Calculated properties

r²SCAN predicts that Tl2Ga2Se3S [C2/c] has a modulus of rigidity (G) of 10 GPa and a modulus of elasticity of 26 GPa.
r²SCAN gives Mn5GaB2 [I4/mcm] a modulus of rigidity (G) of 107 GPa and a modulus of elasticity of 254 GPa.
r²SCAN gives CsNa2CaPt6B2 [P6/mmm] a modulus of rigidity (G) of 39 GPa and a modulus of elasticity of 103 GPa.
r²SCAN gives Ca2Mg2ThGe3O12 [I-42d] a modulus of rigidity (G) of 72 GPa and a modulus of elasticity of 183 GPa.
r²SCAN predicts that Pd6AuAl [I4_1/amd] has a modulus of rigidity (G) of 41 GPa and a modulus of elasticity of 114 GPa.
r²SCAN gives Ni2GaAl [Fm-3m] a modulus of rigidity (G) of 66 GPa and a modulus of elasticity of 176 GPa.
r²SCAN predicts that NaAl3Si2F18 [P-3m1] has a modulus of rigidity (G) of 24 GPa and a modulus of elasticity of 55 GPa.
r2SCAN+U gives Ba5V5O14 [P-3m1] a modulus of rigidity (G) of 41 GPa and a modulus of elasticity of 108 GPa.
r²SCAN predicts that Mo3Te2O15 [Cc] has a modulus of rigidity (G) of 79 GPa and a modulus of elasticity of 173 GPa.
r2SCAN+rVV10 predicts that KMg2Al2SbTe4 [C2] has a modulus of rigidity (G) of 9 GPa and a modulus of elasticity of 24 GPa.
r2SCAN+rVV10 predicts that 1T-GeTe2 [P-3m1] has a modulus of rigidity (G) of 9 GPa and a modulus of elasticity of 25 GPa.
r²SCAN predicts that Ti33Ge2Si13 [F222] has a modulus of rigidity (G) of 91 GPa and a modulus of elasticity of 222 GPa.
GGA-PBEsol gives Sn2WO5 [C2/m] a modulus of rigidity (G) of 13 GPa and a modulus of elasticity of 34 GPa.
r2SCAN+rVV10 predicts that BaSrSn2S4 [Pc] has a modulus of rigidity (G) of 18 GPa and a modulus of elasticity of 45 GPa.
r2SCAN+U predicts that NiTi11O24 [Pmma] has a modulus of rigidity (G) of 117 GPa and a modulus of elasticity of 301 GPa.
r²SCAN gives Ti2Fe4AlSiH [Pmmm] a modulus of rigidity (G) of 155 GPa and a modulus of elasticity of 377 GPa.
r²SCAN predicts that Sc2Nb3Si4 [Cmcm] has a modulus of rigidity (G) of 99 GPa and a modulus of elasticity of 243 GPa.
r²SCAN gives Na2CeHgF8 [P4/nmm] a modulus of rigidity (G) of 23.5 GPa and a modulus of elasticity of 62.6 GPa.
r²SCAN predicts that AgScS2 [Pnma] has a modulus of rigidity (G) of 32 GPa and a modulus of elasticity of 82 GPa.
r²SCAN predicts that ZnSc5Nb6O24 [P1] has a modulus of rigidity (G) of 66 GPa and a modulus of elasticity of 176 GPa.
r²SCAN predicts that NbGaGe [Fdd2] has a modulus of rigidity (G) of 102 GPa and a modulus of elasticity of 249 GPa.
r²SCAN gives HfTi2PbC2 [P6_3/mmc] a modulus of rigidity (G) of 104 GPa and a modulus of elasticity of 254 GPa.
r²SCAN predicts that CsW9N12 [P-62m] has a modulus of rigidity (G) of 64 GPa and a modulus of elasticity of 165 GPa.
r²SCAN gives keithconnite (Pd20Te7) a modulus of rigidity (G) of 23 GPa and a modulus of elasticity of 66 GPa.
r²SCAN gives AcI3 [P6_3/m] a modulus of rigidity (G) of 11 GPa and a modulus of elasticity of 29 GPa.
r2SCAN+rVV10 predicts that Ba3AgS2 [Cmcm] has a modulus of rigidity (G) of 19 GPa and a modulus of elasticity of 48 GPa.
r²SCAN predicts that Cr2GeO6 [Pnma] has a modulus of rigidity (G) of 88 GPa and a modulus of elasticity of 216 GPa.
r²SCAN gives RhIrPt [Cmcm] a modulus of rigidity (G) of 146 GPa and a modulus of elasticity of 377 GPa.
r2SCAN+rVV10 gives Ca3PdAu2Sn3 [P-62m] a modulus of rigidity (G) of 33 GPa and a modulus of elasticity of 85 GPa.
r²SCAN gives KGa2Mo6N9 [P-6m2] a modulus of rigidity (G) of 145 GPa and a modulus of elasticity of 362 GPa.
r2SCAN+rVV10 gives RbLi4AsI2 [P4/mmm] a modulus of rigidity (G) of 15 GPa and a modulus of elasticity of 37 GPa.
r²SCAN gives TiCoRu2B [P4/mbm] a modulus of rigidity (G) of 138 GPa and a modulus of elasticity of 352 GPa.